Computed values

compound & system & method & remark & result \\
\hline
Ge(111) with a single hydrogen atom chemisorbed on each first-layer germanium atom & etch step (*Ge)SiH2Cl + H2O(g) → *GeH + SiH2Cl(OH)(g) (H2O breaking the last Si-Ge back bond), 1.25 nm² cell & r2SCAN+rVV10 & this method missed its lab check on barriers & intrinsic activation barrier (referenced to the adsorbed reactants) 1.13 eV; transition-state energy relative to the separated reactants 0.94 eV; backward activation energy E$_{a}$,b (adsorbed products as reference) 1.72 eV; effective activation energy E$_{a}$,eff (largest rise from any state to any subsequent state, desorption included) 1.13 eV \\
β-Si$_{3}$N$_{4}$(0001) slab with 6.0 NH$_{2}$ and 6.0 NH surface sites per nm² & reaction N-SiH2(NHtBu)* + NH2 → N-SiH(NHtBu)* + NH3 (hydrogen abstraction by a radical; following N-H* + SiH2(NHtBu)2 → N-SiH2(NHtBu)* + tBuNH2; the grafted Si is bonded to one NH of the surface), 1.50 nm² cell & HSE06-D3(BJ)//r2SCAN+rVV10 with a ωB97M-V cluster correction & not checked against measurements & transition-state energy above the adsorbed reactants 0.23 eV; transition-state energy relative to the separated reactants -0.02 eV; reverse energy barrier from the product state before desorption 0.97 eV; overall ΔE‡ including the desorption step (greatest rise from any state to any that follows it) 0.26 eV \\
4H-SiC(11$\bar{2}$0) with an adlayer of H & reaction SiH2Cl2(g) + H* → SiH2Cl* + HCl(g) (exchange with a surface group; the molecule's Si atom gives one of its own H atoms to the leaving group, and takes the surface's) at a surface Si atom, 1.07 nm² cell & HSE06-D3(BJ)//r2SCAN+rVV10 & not checked against measurements; a lower path may exist & transition-state energy above the adsorbed reactants 2.57 eV; transition-state energy relative to the separated reactants 2.16 eV; reverse energy barrier from the product state before desorption 1.78 eV; overall ΔE‡ including the desorption step (greatest rise from any state to any that follows it) 2.57 eV \\
hydrogen-terminated GaN(0001) surface & reaction SiH2Cl2(g) + H* → SiH2Cl* + HCl(g) (exchange with a surface group; the molecule's Cl atom bonds to the surface group's H atom, and the rest of the molecule stays on the surface) at a surface Ga atom, H on three top atoms in four, 1.05 nm² cell & rev-vdW-DF2//r2SCAN+rVV10 & not checked against measurements & activation energy from an intermediate 0.99 eV; transition-state energy relative to the separated reactants 0.24 eV; reverse barrier relative to an intermediate state 0.60 eV; E$_{a}$,overall incl. desorption (largest energy increase from any state to a later one) 1.42 eV \\
hydroxylated bixbyite-type In$_{2}$O$_{3}$(111), 3.4 bridging OH/nm² & etch step HBr(g) → Br (held as an anion, near the surface but with no covalent bond to it) + H (on 1 O) (HBr splitting its H-Br bond, starting over In and O), 1.78 nm² cell & r2SCAN+rVV10 & not checked against measurements; no saddle was found & E$_{a}$ from the start of the path 0.00 eV \\
α-cristobalite SiO$_{2}$(101) slab with 4.9 single Si–OH groups per square nanometer of surface & reaction O-SiH(NMe2)2* + glycol → O-SiH(NMe2)(OCH2CH2OH)* + HNMe2 (co-reactant's ligand exchange; following O-H* + SiH(NMe2)3 → O-SiH(NMe2)2* + HNMe2; the grafted Si is bonded to one O of the surface), 1.63 nm² cell & HSE06-D3(BJ)//r2SCAN+rVV10 & r2SCAN+rVV10 missed its lab check on barriers & transition-state energy above the adsorbed reactants 0.97 eV; transition-state energy relative to the separated reactants -0.05 eV; reverse energy barrier from the product state before desorption 1.29 eV \\
0.5 ML O/W(110) in the (2×1) phase with O in threefold hollows & reaction MeOH → OMe* + H* (dissociative adsorption), 1.13 nm² cell & rev-vdW-DF2//r2SCAN+rVV10 & r2SCAN+rVV10 missed its lab check on barriers & transition-state energy relative to the adsorbed state 0.34 eV; transition-state energy relative to the separated reactants -0.47 eV; ΔE‡_rev 0.18 eV \\
amorphous Al$_{2}$O$_{3}$ with 7.2 F/nm² & ligand transfer F* + SiCl(CH3)3 → Cl* + SiF(CH3)3, which hands Cl to a top Al atom (originally bonded to 2 O and 2 F), 1.11 nm² cell & ωB97M-V//r2SCAN+rVV10 & r2SCAN+rVV10 missed its lab check on barriers; one patch of a glass that a learned potential made; the barrier may be largely the molecule's release from another site; the surface is metastable, as it has a lower form & ΔE‡ relative to the adsorbed state 0.99 eV; transition-state energy relative to the separated reactants 0.12 eV; transition-state energy relative to the adsorbed products 0.75 eV \\